| compound | system | functional | remark | core-level C 1s binding-energy shift (relative to C bonded to 3 H and N in gaseous Sn(NMe2)4) [eV] |
|---|---|---|---|---|
| low-cristobalite SiO2 (101) facet carrying trimethylsilyloxy groups at 2.4/nm² and OH at 2.4/nm² | C atom (in C2H6N; bonded to 3 H and N; C-N 1.46 Å; one of 2 alike) of reacted Sn(NMe2)4 (split into C4H12N2Sn (with no bond to the surface), C2H6N (on Si) and C3H9N (with CH3 from the slab, with no bond to the surface)), surface coverage 0.61 nm⁻² | HSE06 ΔSCF on r2SCAN+rVV10 geometries | not checked against measurements; one of several forms of this termination; other products may be lower | -0.26 |